First-principles data

a-InGaZnO4 (cooling rate 3 K/ps), O atom (bonded to 1 Ga and 2 Zn; to 1 Ga and 3 Zn without the defect; 2.63 Å from the defect) at an O vacancy holding one H (charge -1; as H on metal; the missing O was bonded to 2 Ga and 2 Zn; nearest metals Zn at 1.3 Å, Zn at 1.6 Å, Ga at 2.3 Å, In at 2.8 Å and Ga at 3.2 Å)
functional: LAK on r2SCAN geometries
remark: such values missed their lab check; a learned potential made the glass; it may ionize in a larger cell; metals trap two of the electrons, and in HSE06 such forms are almost never as stable as charge +1
¹⁷O C_Q: -2.94 MHz